Simulation summary

## IrNi₃(110) surface (P4/mmm, No. 123), t_film = 5.5 Å
DFT (PBEsol) results
surface energy per unit area: 2.76 J/m^2

## TiAgAl₂(100) surface (I4̄m2, No. 119), t_film = 5.8 Å
PBEsol+SOC results
surface energy per unit area: 1.76 J/m^2

## Co4PtNi (P6/mmm), (11-20) surface, 8.0 Å film
HSE12s results
remark: doubtful: it includes the strain energy of another functional's geometry
surface energy per unit area: 0.70 J/m^2

## Be₂HgZnS₄(010) surface (Cm, No. 8), t_film = 3.7 Å
r2SCAN meta-GGA results
surface energy per unit area: 0.25 J/m^2